With G0W0 from r²SCAN, we obtain for LuInI4 (space group P2/c) a computed band gap by G0W0 of 4.28 eV.
Calculations on LiClO3 (space group R-3) with G0W0 from r²SCAN yield a computed band gap by G0W0 of 8.57 eV.
Calculations on TlBiCl6 (space group C2/m) with G0W0 from r²SCAN yield a computed band gap by G0W0 of 3.11 eV.
Calculations on SbO(AsO4) (space group P212121) with G0W0 from r²SCAN yield a computed band gap by G0W0 of 5.04 eV.
Calculations on ThTe₂I₂ (space group C2/m, no. 12) with G0W0 from r²SCAN yield a computed band gap by G0W0 of 1.78 eV.